DFT results

We ran vdW-DF-cx on Nb2IrCo [P4/mmm] and found that its electronic density of states near the Fermi level (within about 0.4 eV) is 1.016 states/eV per atom.